First-principles data

According to LAK with a full core hole on r2SCAN geometries, an O atom (neighbours Ga at 1.83 Å (which has 4 O), Ga at 1.90 Å (4 O), Zn at 1.98 Å (4 O); 3.75 Å from the defect) at an O vacancy (charge 0; the missing O was bonded to 2 Ga and 2 Zn; nearest metals Ga at 1.2 Å, Ga at 1.6 Å, Zn at 2.4 Å, Zn at 2.4 Å and Zn at 3.4 Å) in a-GaZnO (Ga:Zn = 1:1) (broadening width 1 eV, energies corrected to reproduce the experimental peak in ZnO) (remark: such values missed their lab check; a learned potential made the glass) has an O K-edge absorption onset at a cross section of 0.25 Mb of 532.17 eV, a normalized first moment of the O K-edge XAS spectrum over 528–548 eV of 538.82 eV, an O K-edge XAS peak position (1st of 3 peaks) of 536.1 eV, an absorption peak position E_peak at the O K edge (peak 2 of 3) of 538.1 eV and an O K-edge absorption peak energy (3rd of 3 peaks) of 543.4 eV. At the r2SCAN with half a core hole level, an O atom (neighbours In at 2.09 Å (which has 5 O), In at 2.10 Å (5 O), In at 2.13 Å (5 O), In at 2.26 Å (5 O); 2.72 Å from the defect) at an O vacancy (charge 0; the missing O was bonded to 3 In and 2 Zn; nearest metals In at 1.5 Å, In at 2.3 Å, In at 2.4 Å, Zn at 2.4 Å and Zn at 2.5 Å) in amorphous oxide with a metal composition of In:Ga:Zn = 4:1:1 (broadening width 1 eV, energies corrected to reproduce the experimental peak in ZnO) (remark: such values missed their lab check; a learned potential made the glass) shows an O K-edge absorption onset at a cross section of 0.25 Mb of 531.64 eV, a normalized first moment of the O K-edge XAS spectrum over 528–548 eV of 538.53 eV, an O K-edge XAS peak position (1st of 3 peaks) of 533.4 eV, an absorption peak position E_peak at the O K edge (peak 2 of 3) of 539.9 eV and an O K-edge absorption peak energy (3rd of 3 peaks) of 546.2 eV. At the r2SCAN with half a core hole level, an O atom (neighbours Zn at 1.89 Å (which has 4 O), Zn at 2.01 Å (4 O), Zn at 2.02 Å (4 O), In at 2.31 Å (5 O); 3.3 Å from the defect) at an O vacancy (charge +2; the missing O was bonded to 2 In and 2 Zn; nearest metals In at 2.1 Å, Zn at 2.4 Å, In at 2.5 Å, Zn at 2.7 Å and Zn at 2.9 Å) in amorphous oxide with a metal composition of In:Ga:Zn = 5:1:3 (broadening width 1 eV, energies corrected to reproduce the experimental peak in ZnO) (remark: such values missed their lab check; a learned potential made the glass; includes a lasting rearrangement of the glass) shows an O K-edge absorption onset at a cross section of 0.25 Mb of 531.60 eV, a normalized first moment of the O K-edge XAS spectrum over 528–548 eV of 538.77 eV, an O K-edge XAS peak position (1st of 4 peaks) of 533.7 eV, an absorption peak position E_peak at the O K edge (peak 2 of 4) of 536.8 eV, an O K-edge absorption peak energy (3rd of 4 peaks) of 541.2 eV and an energy of the 4th of 4 peaks in the oxygen K-edge X-ray absorption spectrum of 546.4 eV. According to r2SCAN with a full core hole, an O atom (neighbours Zn at 1.89 Å (which has 2 O), Zn at 1.92 Å (4 O), Zn at 1.95 Å (4 O); 2.8 Å from the defect) at an O vacancy (charge 0; the missing O was bonded to 4 Zn; nearest metals Zn at 1.4 Å, Zn at 1.4 Å, Zn at 1.7 Å, Zn at 3.1 Å and Zn at 3.4 Å) in a-GaZnO (Ga:Zn = 1:2) (broadening width 1 eV, energies corrected to reproduce the experimental peak in ZnO) (remark: such values missed their lab check; a learned potential made the glass) has an O K-edge absorption onset at a cross section of 0.25 Mb of 531.29 eV, a normalized first moment of the O K-edge XAS spectrum over 528–548 eV of 538.50 eV, an O K-edge XAS peak position (1st of 3 peaks) of 533.8 eV, an absorption peak position E_peak at the O K edge (peak 2 of 3) of 536.2 eV and an O K-edge absorption peak energy (3rd of 3 peaks) of 540.2 eV.